Calculated properties

intermetallic YPdCu4 (P-6m2, hexagonal); DFT (r2SCAN); interband imaginary permittivity ε″ at 0.5 eV 121; interband imaginary permittivity ε″ at 0.75 eV 59; interband imaginary permittivity ε″ at 1 eV 28; interband imaginary permittivity ε″ at 1.25 eV 15; interband imaginary permittivity ε″ at 1.5 eV 11; interband imaginary permittivity ε″ at 2 eV 11
intermetallic La3Ag2Au (Cmmm, orthorhombic); DFT (r2SCAN); spectral extent of optical hyperbolicity 0.00 eV; average interband contribution to Im(ε) in the 800–2500 nm range 26